{"formula": "Cs2LiLuI6 (cesium lithium lutetium iodide)", "sg": "P4/mmm", "case": "P4/mmm order with 33% unlike pairs", "xc": "SevenNet-0 (machine-learned potential)", "volume [Å³ per atom]": 45.1}